Computed values

| Compound | System | Theory | Remark | Electronic reaction energy ΔEr [eV] | Reaction free energy at 200 °C with each gas at 1 bar [eV] | Reaction free energy at 300 °C with each gas at 1 bar [eV] | Reaction free energy at 400 °C with each gas at 1 bar [eV] |
|---|---|---|---|---|---|---|---|
| the reaction TiCpCl3(g) + 7 SiH2I2(g) → TiSi2(s) + 7/2 SiI4(g) + 3/2 SiCl2(g) + 5/2 C2H2(g) + 7 H2(g) | - | RPBE//rev-vdW-DF2 | this method missed its lab check, putting depositions too far uphill | 8.01 | 3.97 | 3.23 | 2.49 |
| reaction WBr5(gas) + 5/2 HCHO(gas) ⟶ W(solid) + 5/2 CO(gas) + 5 HBr(gas) | - | RPBE//rev-vdW-DF2 | this method missed its lab check, putting depositions too far uphill | 1.63 | -1.40 | -1.93 | -2.46 |
| reaction 3/2 Pt(s) + O2(g) → 1/2 Pt3O4(s) | - | RPBE//rev-vdW-DF2 | not checked against measurements | -1.02 | -0.08 | 0.11 | 0.29 |
| the reaction MoCl5(g) + 13 SiHCl3(g) → MoSi2(s) + 11 SiCl4(g) + 13/2 H2(g) | - | optB88-vdW//rev-vdW-DF2 | this method missed its lab check, putting depositions too far uphill | -3.74 | -4.63 | -4.76 | -4.90 |
| reaction Ru(dmpd)2(g) + 7/6 O2(g) → Ru(s) + 11/6 Hdmpd(g) + 7/6 CO2(g) | Hdmpd: 2,4-dimethyl-1,3-pentadiene, dmpd: 2,4-dimethylpentadienyl | RPBE//rev-vdW-DF2 | this method missed its lab check, putting depositions too far uphill | -6.10 | -7.07 | -7.28 | -7.48 |
| reaction 68/5 Ti5Si3(s) + Ti(C6H6)2(g) → 51/5 Ti5Si4(s) + 6 TiH2(s) + 12 TiC(s) | - | r2SCAN+rVV10//rev-vdW-DF2 | this method missed its lab check, putting depositions too far uphill | -22.69 | -21.65 | -21.21 | -20.75 |
| the reaction Ni(EtCp)2(g) + 2 SiH3N(CH3)2(g) → NiSi2(s) + 2 cyclo[C(CHCH3)CHCHCHCH](g) + 2/7 cyclo[C(CCH2)CHCHCHCH](g) + 2 HCN(g) + 57/7 H2(g) | - | optB88-vdW//rev-vdW-DF2 | this method missed its lab check, putting depositions too far uphill | 6.18 | -1.01 | -2.20 | -3.42 |
| reaction 5 Ni(dmap)2(g) + 13 Al(C2H5)3(g) → Ni5Al3(s) + 10 Al(C2H5)2(dmap)(g) + 19/2 C2H4(g) + 19/2 C2H6(g) | dmap: 1-dimethylamino-2-propoxide | r2SCAN+rVV10//rev-vdW-DF2 | this method missed its lab check, putting depositions too far uphill | -23.71 | -29.53 | -30.69 | -31.81 |
| reaction Mo(PhEt)2(g) + 8 HCOOH(g) → Mo(s) + PhEt(g) + 16 CO(g) + 13 H2(g) | PhEt: ethylbenzene | rev-vdW-DF2 | this method missed its lab check, putting depositions too far uphill | 19.44 | 1.89 | -1.06 | -4.03 |
| reaction Ni(tmeda)Cl2(g) + 1/5 (CH3)3CNH2(g) → Ni(s) + 4/5 tmeda(g) + 7/10 C2H4(g) + 3/5 HCN(g) + 2 HCl(g) | tmeda: tetramethylethylenediamine | rev-vdW-DF2 | this method missed its lab check, putting depositions too far uphill | 2.55 | -0.09 | -0.55 | -1.02 |
| reaction W(s) + Si2H6(g) → WSi2(s) + 3 H2(g) | - | rev-vdW-DF2 | not checked against measurements | -1.46 | -2.42 | -2.59 | -2.77 |
| reaction Ir(MeCp)(chd)(g) + 9/4 N2H4(g) → Ir(s) + C6H6(g) + 9/2 HCN(g) + 15/4 H2(g) + 3/2 CH4(g) | chd: 1,3-cyclohexadiene | optB88-vdW//rev-vdW-DF2 | this method missed its lab check, putting depositions too far uphill | 2.39 | -4.06 | -5.14 | -6.23 |